Computed values

Compound; Case; Theory; Remark; ⁶⁷Zn quadrupole coupling constant (C_Q) [MHz]; Asymmetry parameter η of the electric field gradient tensor
amorphous 2:1:2 indium-gallium-zinc oxide; "Zn atom (bonded to 4 O; 2.95 Å from the defect) at interstitial H (charge +1; as a hydroxyl; nearest metals Ga at 2.4 Å, Zn at 2.4 Å, Ga at 2.9 Å, Zn at 3.0 Å and In at 3.3 Å)"; r²SCAN; "such values missed their lab check; a learned potential made the glass"; 22.3; 0.75